First-principles data

Compound & Space group & System & Theory & Remark & Result \\
\hline
monoclinic HfO2 & P21/c, no. 14 & In-S pair (In_{Hf}–S_{O}), lowest formation energy configuration for each q & HSE & its two charges lie on unlike sites or axes; not checked against measurements & thermodynamic transition level ε(+3/+1) relative to the valence band maximum at a hydrostatic volumetric strain of -1.5% 1.786 eV; thermodynamic transition level ε(+3/+1) relative to the valence band maximum at a hydrostatic volumetric strain of +1.5% 1.892 eV; ε(+3/+1) − E_VBM at -2% biaxial (001) strain 1.973 eV; ε(+3/+1) − E_VBM at +2% biaxial (001) strain 1.798 eV; CTL (+3/+1) referenced to the valence band edge at -1% strain, uniaxial loading along [100] 1.870 eV; CTL (+3/+1) referenced to the valence band edge at +1% strain, uniaxial loading along [100] 1.787 eV \\
wurtzite GaN & P63mc & Sc on Ga's site next to a vacancy of Ga, in its lowest form at each charge & HSE & the spin is unsure; not checked against measurements & thermodynamic transition level ε(0/-1) relative to the valence band maximum at a hydrostatic volumetric strain of -1.5% 1.324 eV; thermodynamic transition level ε(0/-1) relative to the valence band maximum at a hydrostatic volumetric strain of +1.5% 1.346 eV; ε(0/-1) − E_VBM at -2% biaxial (001) strain 1.251 eV; ε(0/-1) − E_VBM at +2% biaxial (001) strain 1.232 eV; defect level E(0/-1) − Ev in the most stable orientation, uniaxially stressed along [100] to -1% strain 1.286 eV; defect level E(0/-1) − Ev in the most stable orientation, uniaxially stressed along [100] to +1% strain 1.307 eV \\